Computed values

[MACE-MPA-0 (machine-learned potential)] Mo3Ag (space group Immm, #71): ΔH_f = 0.45 eV atom⁻¹
[DFT (PBEsol)] SrSn5Te6 (space group C2/m, #12): conduction-band effective mass = 0.11 m0